Simulation summary

Formula  Case  Theory  R(P-In) in the transition-state geometry, new bond [Å]  R(H-P) in the transition-state geometry, new bond [Å]  R(P-H) in the transition-state geometry, bond broken [Å]  Lower bound on the imaginary frequency of the transition state [cm^-1]
bare InP (001) slab with a mixed-dimer 2×4 reconstruction  reaction PH2C(CH3)3(g) → PHC(CH3)3* + H* (dissociative adsorption; PHC(CH3)3 goes to the In atom and H to the P atom) at the two atoms of one dimer (bare In and bare P), lateral cell area of 2.77 nm²  r2SCAN+rVV10  2.58  1.72  1.76  929